With r²SCAN+rVV10, we obtain for monoclinic ClHgO3P in P21, #4 a magnetization M of 0.0 μ_B/atom.